Calculations on Sc2O [P4_2/mnm] with r²SCAN yield a bulk modulus of 120 GPa.
With r²SCAN+rVV10, we obtain for Bi2SrSe4 [R-3m] a volume of 30 Å³ per atom.